Computed values

Task: estimate the r2SCAN result for Sc6ZnBi2 in P-62m, no. 189.
Answer: CIE L* 70, a* coordinate in CIELAB color space 4, b* value 4 and CIELAB chroma C* 6

Task: estimate the r2SCAN result for Y2Pt7Al12 in P-6, no. 174.
Answer: shortest Pt–Al bond length 2.49 Å, shortest Y–Pt bond length 3.12 Å and shortest Y–Al bond length 3.21 Å

Task: estimate the r²SCAN+rVV10 result for Cs2Hg2UBr6 in C2/m, no. 12.
Answer: local magnetic moment on U 1.97 Bohr magnetons

Q: What does r²SCAN+rVV10 give for C18H13Br in P-1, no. 2?
A: The average net Bader charge per C atom is -0.04 e, the average net Bader charge per H atom is 0.06 e and the average net Bader charge per Br atom is -0.10 e.

In the lab, PbO (massicot (β-PbO), Pbcm) shows a bulk modulus of 23 GPa (298 K, isothermal). In the lab, PbO (phase not stated) shows a density of 9.53 g/cm³ (specific gravity; yellow lead oxide, sold as litharge).
Task: estimate the r²SCAN+rVV10 result for PbO in I4/m.
Answer: shear modulus of elasticity 7.3 GPa, Young's modulus (Y) 19.8 GPa, lateral contraction ratio ν 0.35, mass per unit volume 8.26 g cm⁻³, K 20.1 GPa and A_U 16

Q: What does r2SCAN give for Ni2VAl in Fm-3m?
A: The average net Bader charge per Ni atom is -1.41 e, the average net Bader charge per V atom is 1.07 e and the average net Bader charge per Al atom is 1.74 e.

Q: What does r2SCAN give for CaAg11Zn in C2/m, no. 12?
A: The Ca 3d partial density of states at the Fermi level per eV per Ca atom is 0.38, the Ag 4d partial density of states at the Fermi level per eV per Ag atom is 0.039 and the Zn 3d partial density of states at the Fermi level per eV per Zn atom is 0.005.

Q: What does r2SCAN give for La2UPuN4 in P2/m, no. 10?
A: The magnitude of m_s(U) with SOC is 0.55 Bohr magnetons and the magnitude of m_s(Pu) with SOC is 3.99 Bohr magnetons.